At the transition-state theory on ωB97M-V//PBE0-D3(BJ) level, the gas-phase reaction SiMe3(OMe) → SiHMe3 + HCHO (remark: not checked against measurements) shows a decadic logarithm of k∞ in s⁻¹ at a temperature of 200 °C of -22.1, a decadic logarithm of k∞ in s⁻¹ at a temperature of 300 °C of -16.0 and a decadic logarithm of k∞ in s⁻¹ at a temperature of 400 °C of -11.7.